Simulation summary

Sn3SiSe8 (Pmmm) by r2SCAN -> density of states within about 0.4 eV of the Fermi level 0.285 states/eV per atom
HfNb3O8 (Immm, No. 71) by PBE -> density of states within about 0.4 eV of the Fermi level 0.552 states/eV per atom